Computed values

transition-state theory on RPBE//r2SCAN+rVV10 predicts that the etch step (*Si)2(*SiH)SiF + HF(g) → (*Si)(*SiH)SiF2 + *SiH (HF breaking the Si-Si back bond; doped with P; P in place of a subsurface Si, two bonds from the site) on Si(100)-(2×1), with one H on each dimer atom (1.18 nm² cell) (remark: r2SCAN+rVV10 missed its lab check on barriers; a state is metallic, and so sensitive to the k-mesh; for very heavy doping, and the dopant's effect is uncertain by about 0.1 eV) has a decadic logarithm of the barrier-crossing frequency per vacant site in s⁻¹ from the gas at 1 Torr and 25 °C of -21.6, a decadic logarithm of the barrier-crossing frequency per vacant site in s⁻¹ from the gas at 1 Torr and 250 °C of -10.9 and a decadic logarithm of the barrier-crossing frequency per vacant site in s⁻¹ from the gas at 1 Torr and 600 °C of -5.1. transition-state theory on rev-vdW-DF2//r2SCAN+rVV10 gives the reaction O-H* + BF3 → O-BF2* + HF (first ligand exchange) on hydroxylated α-Al2O3(0001), with 15.3 bridging OH per nm² (calculated in a cell of 1.37 square nanometers) (remark: r2SCAN+rVV10 missed its lab check on barriers; a higher saddle may lie on the way; the products lie above the transition state) a log10 of the number of barrier crossings per second per free site from the gas at 1 Torr and 300 °C of 2.9, a log10 of the number of barrier crossings per second per free site from the gas at 1 Torr and 400 °C of 2.6, a log10(k/s⁻¹) from the adsorbed state at 100 °C of -2.2, a log10(k/s⁻¹) from the adsorbed state at 200 °C of 1.0, a log10(k/s⁻¹) from the adsorbed state at 300 °C of 3.1 and a log10(k/s⁻¹) from the adsorbed state at 400 °C of 4.6. transition-state theory on HSE06-D3(BJ)//r2SCAN+rVV10 predicts that the reaction O-WF5* + MeOH → O-WF4(OMe)* + HF (co-reactant's ligand exchange; following O-H* + WF6 → O-WF5* + HF; the grafted W is bonded to one O of the surface) on α-cristobalite SiO2(101) with a single-silanol density of 4.9 nm⁻² (calculated in a cell of 1.63 square nanometers) (remark: r2SCAN+rVV10 missed its lab check on barriers) has a log10 of the number of barrier crossings per second per free site from the gas at 1 Torr and 100 °C of -3.6, a log10 of the number of barrier crossings per second per free site from the gas at 1 Torr and 200 °C of -2.9, a log10 of the number of barrier crossings per second per free site from the gas at 1 Torr and 300 °C of -2.5, a log10 of the number of barrier crossings per second per free site from the gas at 1 Torr and 400 °C of -2.2, a log10(k/s⁻¹) from the adsorbed state at 100 °C of -3.2 and a log10(k/s⁻¹) from the adsorbed state at 200 °C of -0.4. transition-state theory on RPBE//r2SCAN+rVV10 predicts that the etch step (*Ge)(*GeF)2GeF + NH3(g) → (*Ge)(*GeF)2Ge(NH2) + HF(g) (NH3 replacing F) on F-terminated Ge(110) with one F per top-layer Ge atom (simulation cell with a 1.36 nm² cross-section parallel to the surface) (remark: r2SCAN+rVV10 missed its lab check on barriers) has a common logarithm of the reaction frequency per free site in s⁻¹ at 250 °C, gas supplied at 1 Torr of -1.9, a common logarithm of the reaction frequency per free site in s⁻¹ at 600 °C, gas supplied at 1 Torr of -0.5, a log10(k/s⁻¹) from the adsorbed state at 25 °C of -0.2, a log10(k/s⁻¹) from the adsorbed state at 250 °C of 5.0 and a log10(k/s⁻¹) from the adsorbed state at 600 °C of 7.7. transition-state theory on rev-vdW-DF2//r2SCAN+rVV10 predicts that the etch step H(g) → H (on the site's neighbour Si), with the surface's Si-Si parted (the first reaction of H• near the Ge-Si back bond of (*Ge)(*Si)(*SiCl)GeCl) on Si0.5Ge0.5(100)-(2×1), with one Cl on each dimer atom (near the site: one Si that starts bonded to Si at 2.35, Si at 2.37, Si at 2.38 and Ge at 2.41 Å, 1.22 nm² cell) (remark: r2SCAN+rVV10 missed its lab check on barriers; another bond may react more easily; one random arrangement of the alloy; semilocal DFT tends to lower or remove radicals' barriers; the saddle may be that of another motion) has a decadic logarithm of the barrier-crossing frequency per vacant site in s⁻¹ from the gas at 1 Torr and 25 °C of 5.6, a decadic logarithm of the barrier-crossing frequency per vacant site in s⁻¹ from the gas at 1 Torr and 250 °C of 5.5 and a decadic logarithm of the barrier-crossing frequency per vacant site in s⁻¹ from the gas at 1 Torr and 600 °C of 5.4. transition-state theory on RPBE//r2SCAN+rVV10 predicts that the reaction CH4(g) + H* → CH3* + H2(g) (exchange with a surface group; the two bonds swap partners) at a surface Si atom on H-covered 3C-SiC(001)(2×1) (cell cross-section 1.52 nm² parallel to the surface) (remark: not checked against measurements) has a log10 of the number of barrier crossings per second per free site from the gas at 1 Torr, 1100 °C of -9.8, a log10 of the number of barrier crossings per second per free site from the gas at 1 Torr, 1350 °C of -7.7 and a log10 of the number of barrier crossings per second per free site from the gas at 1 Torr, 1600 °C of -6.1. transition-state theory on rev-vdW-DF2//r2SCAN+rVV10 gives the reaction Cr(CO)6 → Cr(CO)5* + CO (neutral ligand's displacement) on β-Si3N4(0001) with mixed NH2 (6.0 per nm²) and NH (6.0 per nm²) termination (cell cross-section 1.50 nm² parallel to the surface) (remark: not checked against measurements) a log10 of the number of barrier crossings per second per free site from the gas at 1 Torr, 100 °C of -15.7, a log10 of the number of barrier crossings per second per free site from the gas at 1 Torr, 200 °C of -12.0, a log10 of the number of barrier crossings per second per free site from the gas at 1 Torr, 300 °C of -9.6, a log10 of the number of barrier crossings per second per free site from the gas at 1 Torr, 400 °C of -7.8, a log10(k/s⁻¹) from the adsorbed state at 100 °C of -7.9 and a log10(k/s⁻¹) from the adsorbed state at 200 °C of -3.5. transition-state theory on RPBE//r2SCAN+rVV10 gives the reaction PH3(g) → PH2* + H* (dissociative adsorption; PH2 goes to the Ga atom and H to the As atom) at two bonded surface atoms (bare Ga and bare As) on clean GaAs(110) (ε∥ = +3.0%) (cell cross-section 1.44 nm² parallel to the surface) (remark: r2SCAN+rVV10 missed its lab check on barriers) a log10 of the number of barrier crossings per second per free site from the gas at 1 Torr, 400 °C of -5.4, a log10 of the number of barrier crossings per second per free site from the gas at 1 Torr, 550 °C of -4.0 and a log10 of the number of barrier crossings per second per free site from the gas at 1 Torr, 700 °C of -2.9. transition-state theory on ωB97M-V//r2SCAN+rVV10 with a CCSD(T) cluster correction gives the reaction SiH4(g) + H* → SiH3* + H2(g) (exchange with a surface group; the molecule's Si atom gives one of its own H atoms to the leaving group, and takes the surface's) at a surface Sn atom next to Ge on H-terminated Ge(001)-(2×1) (cell cross-section 2.56 nm² parallel to the surface) (remark: not checked against measurements; a lower path may exist) a log10 of the number of barrier crossings per second per free site from the gas at 1 Torr, 300 °C of -15.2, a log10 of the number of barrier crossings per second per free site from the gas at 1 Torr, 400 °C of -12.1, a log10 of the number of barrier crossings per second per free site from the gas at 1 Torr, 500 °C of -9.8, a log10(k/s⁻¹) from the adsorbed state at 300 °C of -8.2, a log10(k/s⁻¹) from the adsorbed state at 400 °C of -4.9 and a log10(k/s⁻¹) from the adsorbed state at 500 °C of -2.4. transition-state theory on r2SCAN+rVV10 gives the reaction H2 → H* + H* (dissociative adsorption) on (2×1)-O/W(110) with 1/2 ML of O at 3-fold sites (cell cross-section 1.13 nm² parallel to the surface) (remark: this method missed its lab check on barriers; a barrierless path may exist) a log10 of the number of barrier crossings per second per free site from the gas at 1 Torr, 100 °C of 4.2, a log10 of the number of barrier crossings per second per free site from the gas at 1 Torr, 200 °C of 4.3, a log10 of the number of barrier crossings per second per free site from the gas at 1 Torr, 300 °C of 4.4 and a log10 of the number of barrier crossings per second per free site from the gas at 1 Torr, 400 °C of 4.5. transition-state theory on r2SCAN+rVV10 predicts that the reaction GeH4(g) → GeH3* + H* (dissociative adsorption; GeH3 goes to the In atom and H to the P atom) at two bonded surface atoms (bare In and bare P) on clean InP(110) surface (cell cross-section 1.47 nm² parallel to the surface) (remark: this method missed its lab check on barriers) has a log10 of the number of barrier crossings per second per free site from the gas at 1 Torr, 400 °C of -3.1, a log10 of the number of barrier crossings per second per free site from the gas at 1 Torr, 550 °C of -1.8, a log10 of the number of barrier crossings per second per free site from the gas at 1 Torr, 700 °C of -0.8, a log10(k/s⁻¹) from the adsorbed state at 400 °C of 3.7, a log10(k/s⁻¹) from the adsorbed state at 550 °C of 5.3 and a log10(k/s⁻¹) from the adsorbed state at 700 °C of 6.5. transition-state theory on RPBE//r2SCAN+rVV10 predicts that the ligand transfer F* + TiBr4 → Br* + TiFBr3, which hands Br to a top Zn atom (originally bonded to 4 F and 1 O) on fluorinated wurtzite ZnO(10-10), with 11.9 F per nm² (1.34 nm² cell) (remark: r2SCAN+rVV10 missed its lab check on barriers; a higher saddle may lie on the way; a lower path may exist; the barrier may be largely the molecule's release from another site; the surface is metastable, as it has a lower form) has a common logarithm of the reaction frequency per free site in s⁻¹ at 350 °C, gas supplied at 1 Torr of -5.3. transition-state theory on r2SCAN+rVV10 predicts that the reaction H2O(g) + CH3* → OH* + CH4(g) (exchange with a surface group; the molecule's H atom bonds to the surface group's C atom, and the rest of the molecule stays on the surface) at a surface In atom on otherwise clean InN(11-20) (a neighbouring N bears H, 1.40 nm² cell) (remark: not checked against measurements) has a log10 of the number of barrier crossings per second per free site from the gas at 1 Torr, 400 °C of 3.2, a log10 of the number of barrier crossings per second per free site from the gas at 1 Torr, 550 °C of 2.9, a log10 of the number of barrier crossings per second per free site from the gas at 1 Torr, 700 °C of 2.7, a log10(k/s⁻¹) from the adsorbed state at 400 °C of 3.9, a log10(k/s⁻¹) from the adsorbed state at 550 °C of 5.5 and a log10(k/s⁻¹) from the adsorbed state at 700 °C of 6.5. transition-state theory on rev-vdW-DF2//r2SCAN+rVV10 gives the etch step (*C)2(*CF)CF + HF(g) → (*C)2CF2 + *CHF (HF breaking the C-C dimer bond) on diamond(100)-(2×1), with one F on each dimer atom (1.01 nm² cell) (remark: r2SCAN+rVV10 missed its lab check on barriers) a decadic logarithm of the barrier-crossing frequency per vacant site in s⁻¹ from the gas at 1 Torr and 25 °C of -98.7, a decadic logarithm of the barrier-crossing frequency per vacant site in s⁻¹ from the gas at 1 Torr and 250 °C of -55.3 and a decadic logarithm of the barrier-crossing frequency per vacant site in s⁻¹ from the gas at 1 Torr and 600 °C of -32.2. transition-state theory on rev-vdW-DF2//r2SCAN+rVV10 gives the ligand transfer F* + GeCl4 → Cl* + GeFCl3, which hands Cl to a top La atom (originally bonded to 9 F) on LaF3(0001) (simulation cell with a 1.33 nm² cross-section parallel to the surface) (remark: r2SCAN+rVV10 missed its lab check on barriers; other bonds change too; the saddle may be that of another motion) a common logarithm of the reaction frequency per free site in s⁻¹ at 150 °C, gas supplied at 1 Torr of -1.5, a common logarithm of the reaction frequency per free site in s⁻¹ at 250 °C, gas supplied at 1 Torr of -1.0, a common logarithm of the reaction frequency per free site in s⁻¹ at 350 °C, gas supplied at 1 Torr of -0.7, a log10(k/s⁻¹) from the adsorbed state at 150 °C of 5.3, a log10(k/s⁻¹) from the adsorbed state at 250 °C of 6.7 and a log10(k/s⁻¹) from the adsorbed state at 350 °C of 7.6. transition-state theory on RPBE//r2SCAN+rVV10 predicts that the reaction CoCp(CO)2 → Co(C5H5)(CO)* + CO* (dissociative adsorption) on bare Au(111) surface (cell cross-section 1.16 nm² parallel to the surface) (remark: r2SCAN+rVV10 missed its lab check on barriers) has a log10 of the number of barrier crossings per second per free site from the gas at 1 Torr, 100 °C of -21.1, a log10 of the number of barrier crossings per second per free site from the gas at 1 Torr, 200 °C of -16.5, a log10 of the number of barrier crossings per second per free site from the gas at 1 Torr, 300 °C of -13.5 and a log10 of the number of barrier crossings per second per free site from the gas at 1 Torr, 400 °C of -11.3. transition-state theory on rev-vdW-DF2//r2SCAN+rVV10 predicts that the reaction Si2H6(g) → SiH3* + SiH3* (dissociative adsorption) at the two atoms of one dimer (bare As and bare As) on clean β2(2×4)-reconstructed InAs(001) (dimer of the uppermost layer, lateral cell area of 2.96 nm²) (remark: r2SCAN+rVV10 missed its lab check on barriers) has a log10 of the number of barrier crossings per second per free site from the gas at 1 Torr, 400 °C of -7.3, a log10 of the number of barrier crossings per second per free site from the gas at 1 Torr, 550 °C of -5.5, a log10 of the number of barrier crossings per second per free site from the gas at 1 Torr, 700 °C of -4.2, a log10(k/s⁻¹) from the adsorbed state at 400 °C of 0.5, a log10(k/s⁻¹) from the adsorbed state at 550 °C of 2.6 and a log10(k/s⁻¹) from the adsorbed state at 700 °C of 4.1.